First-principles data

hexagonal CsBaCO3F [P-6m2]
functional: HSEsol
theoretical direct band gap: 5.810 eV